When Fe4AlGe in P3m1 is calculated with DFT (r2SCAN), the maximum local moment m_max is 2.81 μ_B and the saturation magnetization is 0.93 T.
We ran DFT (r2SCAN) on bcc Fe and found that its maximum local moment m_max is 2.81 μ_B, its saturation magnetization is 2.62 T, its unsigned degree of spin polarisation at E_F is 66 % and its energetic preference for ferromagnetism over the lowest-lying alternative ordering is 365 meV per magnetic atom. As measured, Fe (Im-3m) has an ordered moment of 2.22 μB (bcc, for Fe, polarised neutron diffraction) and a saturation magnetisation of 2.145 T (α, 293 K).
We ran DFT (r2SCAN) on CeAl2Si2 in P-3m1 (remark: the magnetic order is undecided) and found that its maximum local moment m_max is 1.00 μ_B, its saturation magnetization is 0.13 T and its unsigned degree of spin polarisation at E_F is 32 %.
We ran hybrid DFT (HSE06) on NiSO4 in Cmcm and found that its maximum local moment m_max is 1.74 μ_B, its saturation magnetization is 0.00 T and its energetic preference for ferromagnetism over the lowest-lying alternative ordering is -8 meV per magnetic atom. In experiments on it, the ordered moment is 2.1 μB (orthorhombic, for Ni, 4.2 K).